With PET-OMAD-S+D3(BJ) (machine-learned potential), we obtain for Ga₂AlAs₃ (P3m1) (+3% biaxial strain in the (0001) plane) a minimum optical phonon frequency ω_min at the Γ point (imaginary modes negative) of 52.23 cm-1.

Calculations on GeHf5N8 (I-4) with PET-MAD-S 1.6 (machine-learned potential) yield a minimum optical phonon frequency ω_min at the Γ point (imaginary modes negative) of -58.54 cm-1.

With MACE-MPA-0 (machine-learned potential), we obtain for MgAl2ZrO6 (P4/mmm) a minimum optical phonon frequency ω_min at the Γ point (imaginary modes negative) of -205.4 cm-1.

Calculations on CdZnSeTe (P3m1) (-0.5% biaxial strain in the (0001) plane) with PET-OMat-S (machine-learned potential) yield a minimum optical phonon frequency ω_min at the Γ point (imaginary modes negative) of 34.11 cm-1.